Simulation summary

We ran DFT (LDA) on monoclinic CdPb₅Se₆ (C2/m, #12) and found that its calculated smallest direct gap is 0.751 eV.